{"compound": "free pair of neutral iodine and cesium atoms", "system": "lowest-energy state found, with respect to the isolated atoms", "method": "scalar-relativistic LDA", "remark": "not checked against measurements", "pair potential V(r) at r = 0.8 Å [eV]": 805.1, "pair potential V(r) at r = 0.9 Å [eV]": 521.3, "pair potential V(r) at r = 1 Å [eV]": 343.7, "pair potential V(r) at r = 1.1 Å [eV]": 233.7, "pair potential V(r) at r = 1.2 Å [eV]": 163.2, "pair potential V(r) at r = 1.3 Å [eV]": 115.9}